Simulation summary

Calculations on AlB₃P₄ [Imm2, #44] with PBE+D3(BJ) yield a ρ of 2.264 g/cm^3, a ⟨dNN⟩ of 1.910 Å, an a of 3.336 Å, a cell length b of 13.49 Å, a length of lattice vector c of 5.975 Å and an average first-shell bond length around the P site of 1.911 Å.